| crystal | space group | case | method | remark | result |
|---|---|---|---|---|---|
| Ga at the coincidence interface of Cu(111) with bcc Ta(110) | - | one solute atom per 0.78 nm², matched at 14:10 surface cells, rotated by 10.2°, Ta strained by 3.1% and -2.7% | RPBE | not checked against measurements; an idealized interface, with no sites tried inside the Ta | solute segregation energy to the lowest-energy site from a substitutional site in bulk Cu (negative if bound) -0.17 eV |
| the gas-phase ligand exchange AlHF2 + SiH4 → AlH2F + SiH3F | - | - | ωB97X-D3(BJ) | - | molar reaction entropy Δ_rS at T = 298 K and p = 1 bar 10.3 J/(mol K); ΔZPVE from reactants to products -0.7 kJ mol⁻¹ |
| Cu | Fm-3m | substitutional Si-Ti pair (both on Cu sites), 108-site supercell, pair separation 3.57 Å, lattice-site separation 3.57 Å, 4 common host neighbors | RPBE on rescaled r²SCAN geometries | the same calculation in r2SCAN missed its lab check on indium's pairs in Cu and Ag | E_b (positive if bound) 0.000 eV |
| SiH3Cl(ads) on Si-terminated t-WSi2(112) (O precoverage = 12.9 nm⁻²) | - | periodic surface cell of 1.24 square nanometres | r²SCAN+rVV10//rev-vdW-DF2 | the same calculation in rev-vdW-DF2 missed its lab check on clean surfaces; the surface itself rearranges; it may split as it lands; may include a further rebuilding of the surface; it binds differently on the clean surface | adsorption energy penalty vs. the clean surface (positive = weaker binding) -0.14 eV |